With r2SCAN+rVV10, we obtain for antipolar orthorhombic (Pbca) ZrO2 with Ti on 12.5% of the cation sites (clamped to the polar phase's (001) plane at +2% biaxial strain, in its own lowest orientation, one quasi-random Zr28Ti4O64 cell) a mean q$_B$(Ti) of 2.35 e, a mean q$_B$(Zr) of 2.69 e and a mean q$_B$(O) of -1.32 e.
Calculations on the $\mathrm{In_{Sb}}$ defect in stibnite Sb$_2$S$_3$ (space group Pnma) (on the 4c site with 5 S neighbours at a mean 2.70 Å) with DD-RSH-CAM yield a (0/2−) level relative to the valence band maximum of 1.47 eV and a (0/2−) level's depth below the conduction band minimum of 0.34 eV.
Calculations on AlSb (space group F-43m) doped with Se to 1.1×10²¹ cm⁻³ (6.25% substitution of Sb) (periodic array of neutral dopants, at the undoped r2SCAN+rVV10 lattice, no spin-orbit coupling) with r²SCAN (remark: the same calculation in HSE06 missed its lab check; the mass is rough, as the band is strongly mixed; the sampled k-points may miss some valleys) yield an electron conductivity effective mass of 0.450 m_0 and a Drude plasma frequency of 1.81 eV.
Calculations on the reaction In* + en(g) → In(en)* (en = ethylenediamine) at a top In atom (originally bonded to 6 F) on InF$_3$ (01$\bar{1}$2) (1.17 nm² cell) with rev-vdW-DF2//r2SCAN+rVV10 (remark: not checked against measurements) yield a reaction energy for uptake of the ligand of -2.43 eV.
With transition-state theory on r2SCAN+rVV10, we obtain for the etch step *NH + HCl(g) → Cl (on 2 Mo) + *NH-H (HCl splitting its H-Cl bond; once the site has reacted with 1 HCl) on unmodified β-Mo$_2$N(001) surface (1.44 nm² cell) (remark: not checked against measurements; a barrierless path may exist; a higher saddle may lie on the way; a lower path may exist; r2SCAN+rVV10's magnetism here may be an artefact; the saddle covers only a later part of the step; the surface is metastable, as it has a lower form) a log10 of the first-order rate constant for the step from the initial state, in s⁻¹, at 25 °C of -9.9, a log10 of the first-order rate constant for the step from the initial state, in s⁻¹, at 250 °C of -0.1 and a log10 of the first-order rate constant for the step from the initial state, in s⁻¹, at 600 °C of 5.1.
With GGA-PBEsol, we obtain for diffusion of the pair of substitutional Mo and a vacancy on Si sites along the Σ11 (113)[1-10] symmetric tilt grain boundary in fluorite NiSi2 (remark: not checked against measurements) a migration barrier along [1$\bar{1}$0] of 2.04 eV and a migration barrier along [33$\bar{2}$] of 2.58 eV.
With HSE06 ΔSCF on r2SCAN geometries, we obtain for an In atom (neighbours O at 2.11, 2.15, 2.17, 2.28 and 2.31 Å; H at 1.77 Å; nearest metal Ga at 3.04 Å; 1.77 Å from the defect) at interstitial H (charge -1; as H on metal; nearest metals In at 1.8 Å, In at 2.1 Å, Ga at 2.7 Å, In at 3.2 Å and Ga at 3.4 Å) in In-Ga-O in the amorphous phase (In:Ga at. ratio 1:1) (remark: not checked against measurements; a learned potential made the glass; usually not the lowest form at this charge; includes a lasting rearrangement of the glass; without the cell's charged background, about 0.2 eV higher per unit of positive charge) an In 3d chemical shift in binding energy, referenced to the average of all In sites in the defect-free film of -0.48 eV.
With DD-r2SCAN, we obtain for Hf on Al's site next to interstitial H in theta-Al2O3 (space group C2/m) (in its lowest form at each charge) (remark: not checked against measurements) a (0/−) level relative to the valence band maximum of 7.39 eV, a shift per unit pressure of the (0/-1) defect level measured from the valence band edge, E$_T$ − E$_V$ of 9 meV/GPa and a ∂(E$_{CBM}$ − ε(0/-1))/∂P of 36 meV/GPa.
With HSE06 on r2SCAN+rVV10 geometries, we obtain for vacancy-compensated Mg-doped HfO$_2$ in the antipolar Pbca structure, 3.12% Mg on cation sites, 1.56% V_O on O sites (clamped to the polar phase's (001) plane at +2% biaxial strain, in its own lowest orientation, one quasi-random Hf31MgO63 cell) (remark: not checked against measurements) a ΔE relative to the polar Pca2_1 film of -14.5 meV per formula unit.
Calculations on La on Zr's site next to Ta on Hf's site in HfZrO4 (space group Pc) (polar orthorhombic phase, Hf and Zr in alternate (001) planes, charge +1, spin 1/2, about C1 symmetry, nucleus: O with 1 O at 2.07 Å, 1 Hf at 2.08 Å, 1 Zr at 2.12 Å and 1 La at 2.32 Å, with the most spin) with HSE (remark: a lower, rearranged state exists) yield an integrated p spin density inside the atomic PAW sphere of 0.457 electrons.
With GGA-PBEsol, we obtain for the band of the bend of OH bonded to Si (mixed with the Si-O stretch of OH bonded to Si; motion of the slab's own bonds; 5 modes per cell) at the reacting site after the step O-SiMe3* + BCl3 → O-BCl2* + SiMe3Cl (earlier: SiMe3(NMe2) binds at O-H and loses NMe2 as HNMe2) on α-cristobalite SiO$_2$(101) with a single-silanol density of 4.9 nm⁻² (1.6 nm² cell) (remark: such values missed their lab check in r2SCAN+rVV10; the product may have lower forms) a harmonic vibrational frequency (intensity-weighted average) of 871 cm-1.
With a mean-field microkinetic model on rev-vdW-DF2 (worse than guessing on published processes), we obtain for plasma-free ALD of W onto W(110) from (η5-C5H5)2WH2 and O$_2$, dosed in that order (doses: 10 Pa for 2 s then 100 Pa for 10 s, with 5 s purges) (remark: this model missed its lab check; the growth of metal is probably false, as such processes give oxides; the precursor already loosens a ligand as it lands; the model has no sink for the precursor's carbon, so any that stays limits growth; no sign that the precursor is stable; saturation is unsure, as dense layers rebuild the surface; rests on which adsorbates are assumed to crowd each other; the precursor may go on decomposing, so the real window may end far lower; the film may be impure) a maximum ALD window temperature in a 50–400 °C scan of 400 °C.
Calculations on an O atom (bonded to 3 In and 1 Ga; 3.94 Å from the defect) at interstitial H (charge +1; as a hydroxyl; nearest metals Ga at 2.5 Å, In at 2.5 Å, Ga at 2.7 Å, In at 2.7 Å and Ga at 3.0 Å) in amorphous In-Ga oxide (In:Ga = 3:1) with LAK on r2SCAN geometries (remark: such values missed their lab check; a learned potential made the glass; includes a lasting rearrangement of the glass) yield a ¹⁷O quadrupole coupling constant (C_Q) of 2.33 MHz.
With ωB97M-V/C-PCM//B3LYP-D4, we obtain for the aqueous cleavage of the In-N bond of InCl2(H2O)-NHIn(OH)2(H2O) (a cluster model of InN) by H2O2 (keeping its O-O bond) (3 further explicit waters, etchant at 1 mol/L, a path on which the metal first binds the new group) (remark: this method missed its lab check; the change with temperature is unreliable; the metal has fewer neighbors than in many solids, so may react far more easily than its film; the metal may hold too few waters; ωB97M-V's barriers on metals are below measured ones; forms with a further bridge, which can be much lower, were left out) a log10 of the Eyring rate constant per bond (s⁻¹) at 80 °C and 1 M etchant of 3.6.
Calculations on a bilayer of BiTeBr (Te-Bi-Br from the bottom) on BiTeBr (Br-Bi-Te from the bottom) sliding from AcB CaB to AcB AbC stacking (sites lettered from the bottom, anions in capitals) with optB86b-vdW (remark: not checked against measurements; sensitive to the choice of valence shells) yield an interlayer binding energy E$_b$ of 19.72 meV/Å^2, an interlayer sliding barrier of 26.64 meV per unit cell, an area-normalized sliding barrier of 1.691 meV/Å^2 and a maximum lateral force per unit area during interlayer sliding of 351 MPa.
With LAK on r2SCAN geometries, we obtain for an In atom (bonded to 6 O; to 5 O without the defect; 3.78 Å from the defect) at an O vacancy (charge +2; the missing O was bonded to 2 In and 1 Zn; nearest metals In at 2.3 Å, Zn at 2.4 Å, In at 2.6 Å, Zn at 2.9 Å and In at 3.1 Å) in amorphous In-Ga-Zn oxide (In:Ga:Zn = 4:1:1) (remark: such values missed their lab check, which had only other elements; a learned potential made the glass) a C_Q(¹¹⁵In) of -233 MHz.
Calculations on the Sn-decorated (11$\bar{2}$2)[1$\bar{1}$00] symmetric tilt grain boundary in hcp Ru (substituting for Ru, 4.23 solute atoms per nm²) with r2SCAN + Landauer transport (remark: this method missed its lab check on pure metals' clean boundaries; may not be converged) yield an excess specific resistance relative to the clean boundary of 0.29 fΩ m², a Sharvin-corrected specific resistance of 0.682 fΩ m², a R̄ of 53.4 % and a ballistic Landauer conductance per unit area of 0.7825 ×10¹⁵ S/m².
With r²SCAN, we obtain for Mg substituting for Si at the coincidence interface of tetragonal WSi$_2$(110) with Ti-terminated TiN(111) (one solute atom per 0.71 nm², matched at 4:9 surface cells, rotated by 0.2°, TiN strained by 1.2% and 0.4%) (remark: this method missed its lab check; an idealized interface, with no sites tried inside the TiN; the conductor would break within itself first) an effect of solute on work of separation, per solute atom, Rice-Wang (positive = cohesion-enhancing, negative = embrittling), TiN-side fracture surface carrying the solute of -0.19 eV and a solute-induced change in the work of separation per unit area, with the solute left on the TiN fracture surface of -0.04 J/m².
Calculations on a Si atom (in C2H7Si; bonded to H and 2 C, and to N of the surface) of reacted SiHMe3 (split into C2H7Si (on N and Si) and CH3 (on Si)) on β-Si$_3$N$_4$ (0001) surface without adsorbates (coverage 0.67 per nm²) with HSE06 ΔSCF on r2SCAN+rVV10 geometries (remark: not checked against measurements; the surface is metastable, as it has a lower form; other products may be lower) yield a core-level Si 2p3/2 binding-energy shift (relative to Si bonded to H and 3 C in gaseous SiHMe3) of 1.39 eV.
Calculations on the gas-phase oxidative addition Pt(CH3)2(cod) + HBr → PtH(CH3)2(cod)Br (cod: 1,5-cyclooctadiene) with transition-state theory with Eckart tunneling on ωB97M-V//ωB97X-D3(BJ) (remark: this method missed its lab check on rates; may be far slower at low pressure) yield a base-10 logarithm of the limiting high-pressure rate constant k$_∞$ in cm³ molecule⁻¹ s⁻¹ at 100 °C of -24.4, a base-10 logarithm of the limiting high-pressure rate constant k$_∞$ in cm³ molecule⁻¹ s⁻¹ at 200 °C of -22.1, a base-10 logarithm of the limiting high-pressure rate constant k$_∞$ in cm³ molecule⁻¹ s⁻¹ at 300 °C of -20.6 and a base-10 logarithm of the limiting high-pressure rate constant k$_∞$ in cm³ molecule⁻¹ s⁻¹ at 400 °C of -19.5.
Calculations on the band of the twist of CH2 bonded to C and N (mixed with the wag of CH2 bonded to C and N; 3 modes per cell) at the reacting site after the step N-H* + Hf(NEtMe)4 → N-Hf(NEtMe)3* + HNEtMe on Si(100)-(2×1):H,NH$_2$ (one of each per dimer, NH$_2$ at the same end of every dimer in a row) (1.2 nm² cell) with r2SCAN+rVV10 (remark: not checked against measurements; the product may have lower forms) yield an out-of-plane IR intensity per cell of 3.8 km/mol.
With transition-state theory on PBEsol, we obtain for a lone W atom adsorbed on Ti(0001) with both in-plane lattice constants expanded by 1.5% (remark: not checked against measurements; functionals disagree on its spin; the prefactor is assumed, and may be tenfold off; only a scale, as the barrier is under 3 kT) a per-path rate constant for hopping in the lowest-barrier direction at 400 °C of 8.4e+11 s⁻¹.
Calculations on the pre-reactive complex for the protonolysis reaction Si(CH$_3$)$_4$ + HI → SiI(CH$_3$)$_3$ + CH$_4$ in the gas phase (singlet) with ωB97M-V//ωB97X-D3(BJ) (remark: not checked against measurements) yield an enthalpy relative to the separated reactants at 298 K of -1.7 kJ mol⁻¹.
Calculations on the clean (110) surface of rutile-phase GeO$_2$ following HCl adsorption to a coverage of 2.8 molecules/nm² (1.07 nm² cell) with RPBE//r2SCAN+rVV10 (remark: sensitive to the slab's thickness) yield a vacuum level offset between the modified and unmodified surfaces (modified minus unmodified), referenced to the bulk-like region of the slab of -0.17 eV.
With HSE, we obtain for the $\mathrm{Mn_{Zr}}$ defect in m-ZrO$_2$ (charge +1, spin 2, about C1 symmetry, nucleus: Zr with 7 O at 2.04 to 2.28 Å, 3.14 Å from the atom with the most spin) (remark: hardly checked against measurements for such a metal; the isotropic part is numerically unsure by about 3 MHz; the isotropic part lacks core polarization) an isotropic component of the ⁹¹Zr hyperfine tensor of -3.49 MHz.
Calculations on an H-occupied O vacancy in amorphous In-Ta oxide with In:Ta = 5:1 (mean over sites, Fermi level at the conduction band minimum, against ½O2 and ½H2) with DD-PBE0 (remark: a learned potential made the glass; not checked against measurements; single trapped electrons weren't searched, and may be lower in hybrids) yield a formation energy in charge state +1 of 3.55 eV.
With TASK on r2SCAN geometries, we obtain for the F-43m AlSb host with silicon incorporated at 3.12% of the aluminum lattice positions (5.4×10²⁰ cm⁻³) (periodic array of neutral dopants, at the undoped r2SCAN+rVV10 lattice, no spin-orbit coupling) (remark: not checked against measurements) a computed mean energy of the majority-spin in-gap impurity band above the valence band maximum of 1.79 eV, a computed minimum energy E$_{min}$ of the impurity-derived majority-spin gap states (vs. VBM) of 1.45 eV, a computed in-gap impurity band (IB) upper edge for majority spin (VBM = 0) of 1.90 eV, a fractional occupancy f of the majority-spin impurity band within the gap of 90 %, a percentage silicon character of the dopant-induced in-gap band in the majority spin channel of 20 % and a percentage of the dopant-induced majority-spin band in the gap residing on the atoms next to silicon of 48 %.
With r2SCAN+rVV10, we obtain for a single H atom with free-standing divacancy-containing graphene (at its deepest site) (remark: bonds of the sheet break open) a perpendicular distance to the sheet mid-plane of 0.01 Å, a net atomic charge of H from Bader analysis of 0.13 e, a local magnetic moment of H (PAW sphere) of 0.01 μ_B, a minimum H(guest)–C(sheet) distance of 1.10 Å, a maximum displacement d$_{max}$ of any atom in the sheet of 0.41 Å and a total spin magnetic moment of 1 μ_B.
With r²SCAN, we obtain for an In atom (bonded to 6 O; 3.02 Å from the defect) at an O vacancy holding one H (charge -1; as H on metal; the missing O was bonded to 2 In and 1 Ga; nearest metals Ga at 1.5 Å, In at 2.0 Å, In at 2.6 Å, In at 3.2 Å and Ga at 3.2 Å) in In-Ga-O in the amorphous phase (In:Ga at. ratio 2:1) (remark: not checked against measurements; a learned potential made the glass; it may ionize in a larger cell; metals trap two of the electrons, and in HSE06 such forms are almost never as stable as charge +1; without the cell's charged background, about 0.2 eV higher per unit of positive charge; with the core hole its sign may differ) an initial-state In 1s core-level binding energy shift relative to the In average in the defect-free film of -0.07 eV and an initial-state In 1s core-level binding energy shift relative to the same atom in the defect-free structure of 0.09 eV.
Calculations on the reaction Si2H6* → 2 SiH3* on Rh(211) precovered with 1.7 hfac per nm² (1.78 nm² cell, hfac: hexafluoroacetylacetonate) with harmonic transition-state theory on RPBE//rev-vdW-DF2 (remark: an adsorbed state may be short-lived; only a state on top of the layer, and a chemisorbed one may have been missed; it may split as it lands; the layer has a lower arrangement that the search missed; the layer rearranges into a higher form than its reference, and a lower one may exist; the search may have missed a lower arrangement of the layer; the path may rise further; only an estimate, as no saddle converged; the reactant is unbound in this method, so this means little) yield a log10 of the forward rate constant in s⁻¹ at 200 °C of 2.7, a log10 of the forward rate constant in s⁻¹ at 300 °C of 4.3 and a log10 of the forward rate constant in s⁻¹ at 400 °C of 5.5.
Calculations on N on O's site next to Ti on Hf's site in monoclinic HfO2 (space group P21/c) (charge 0, spin 1/2, on the O site with 3 Hf at a mean 2.08 Å, about C1 symmetry, nucleus: O with 3 Hf at 2.13 to 2.22 Å and 1 Ti at 2.29 Å, 2.89 Å from the atom with the most spin) with DD-PBE0 on HSE06 geometries (remark: this charge is never the stable one) yield an isotropic ¹⁷O hyperfine constant A$_{iso}$ of -7.76 MHz, an anisotropic ¹⁷O hyperfine coupling constant b (A∥ = a + 2b) of -3.07 MHz, an oxygen-17 quadrupole coupling constant (QCC) of -1.30 MHz and a N↑ − N↓ in the atom's Voronoi cell of 0.018 electrons.
With HSE, we obtain for an O vacancy near the interface of amorphous Al2O3 on ZnO(11-20) (2.1 Å into the amorphous Al2O3 from interface 1, at a site bonded to 3 Al, Fermi level at the VBM of ZnO, against O2 molecules) (remark: one site in one model; not checked against measurements) a defect formation energy in charge state 0 of 6.25 eV.